First-principles data

Formula & Space group & System & Functional & Remark & Result \\
\hline
GaAl7N8 & Cm & Ta on Al's site, an ordered alloy, on the 4b site with 4 N neighbours at a mean 1.89 Å & HSE06 & - & Ta–N nearest-neighbour bond length for charge -1 1.93 Å; Ta dopant offset from the lattice site at q = -1 0.32 Å \\
a stack of α-In2Se3 (fourfold side down), α-In2Se3 (fourfold side up) and α-In2Se3 (fourfold side down) (bottom to top) in AbBcA CaBbC AbBcA stacking & - & sites lettered from the bottom, anions in capitals & HSE06-D3(BJ) on r2SCAN+rVV10 geometries & not checked against measurements & electrostatic potential difference (vacuum above minus vacuum below) -1398.7 mV; 2D sheet polarization normal to the plane (positive toward the top) -12.384 pC/m \\
the gas-phase dissociation Cr(acac) → Cr + acac & - & acac: acetylacetonato & B2GP-PLYP-D3(BJ)//ωB97X-D3(BJ) & not checked against measurements & bond dissociation energy at 0 K 3.62 eV \\
RuSi & Pm-3m, No. 221 & - & r²SCAN & not checked against measurements & bulk Sharvin conductance per unit area in the [011] direction at 300 K 0.431 ×10¹⁵ S/m² \\
InGaZnO4 & P2/m, No. 10 & Zn-H pair (Zn_Ga–H_i), Ga and Zn ordered in rows, charge +1, spin 1/2, about C1 symmetry, nucleus: In with 6 O at 2.15 to 2.24 Å, 4.66 Å from the atom with the most spin & r2SCAN on HSE06 geometries & the isotropic part lacks core polarization & Fermi contact hyperfine parameter a of ¹¹⁵In -38.7 MHz; axial hyperfine parameter b for indium-115 (with A∥ = a + 2b) 0.53 MHz \\
m-HfO2 & - & Si atom occupying a Hf lattice site, N↑ − N↓ equivalent to 0 μB at q = 0 and 1 μB at q = -1, higher-lying local minimum at q = 0 & HISS & from an extrapolated curve; such values missed their lab check & energy released on relaxing charge state -1 from the equilibrium geometry of charge state 0 to its own 3.10 eV \\
bare ruthenium(0001) & - & reaction Ru(dmpd)2 → C14H21Ru* + H* (by C-H scission; Ru(dmpd)2 = bis(2,4-dimethylpentadienyl)ruthenium) at a full inhibitor layer of acetic acid (bound by AcOH → C2H3O2* + ½ H2; 7.6 per nm²), less one molecule per cell,, 1.57 nm² surface unit cell & optB88-vdW//r2SCAN+rVV10 & not checked against measurements & apparent barrier (transition state vs. separated reactants) 1.44 eV; activation barrier from the adsorbed state 2.19 eV; ΔE‡ shift of the TS level by the inhibitor (inhibited − uninhibited, best site on each) 4.04 eV \\
reaction Al(Cp)* → Al* + (Cp)* on Al-terminated θ-CuAl2(001) precovered with 10.9 Al per nm² & - & 1.46 nm² surface supercell & RPBE//rev-vdW-DF2 & it binds differently on the clean surface; the clean surface's value is doubtful & transition-state energy relative to that on the clean surface, both referenced to the gas phase -0.43 eV \\
gaseous ZnCl2(C2H4)⁺ & - & doublet, in loosely held pieces, cation of: dichloro(ethylene)zinc & ωB97X-D3(BJ) & DFT may falsely share the charge between the ion's pieces & Zn-Cl distance (min.) 2.054 Å; Zn-C distance (min.) 3.779 Å \\
initially bare rutile TiO2(110), after adsorbing 7.8 HF per nm² & - & 1.15 nm² cell & r2SCAN+rVV10 & a rebuilt layer, which a real surface needn't reach; sensitive to the slab's thickness & initial mean Bader charge of surface Ti later bonded to 1 added F 2.33 e; average Bader charge on surface Ti atoms with 1 added F, after surface modification 2.39 e; average backbond length to O before the modification for surface Ti bound to 1 of the added F (intact backbonds only) 1.951 Å; ⟨d(Ti–O)⟩ of the intact back bonds after modification for surface Ti bonded to 1 of the added F atoms 1.950 Å \\
wurtzite AlN doped with 33.3% Sc on the cation sites, with the dopants aligned in continuous columns along the c axis & - & fully relaxed Al32Sc16N48 supercell & LDA & the same calculation in HSE06 missed its lab check & computed electronic band gap (counting any defect levels) 3.17 eV \\
gaseous Mg(iPr-amd) & - & name: (N,N'-diisopropylacetamidinato)magnesium & binary-encounter-Bethe (BEB) theory on Hartree-Fock orbitals with an ωB97M-V threshold & not checked against measurements & maximum total electron-impact ionization cross section 27.1 Å²; energy of the electron-impact ionisation cross-section maximum 72 eV \\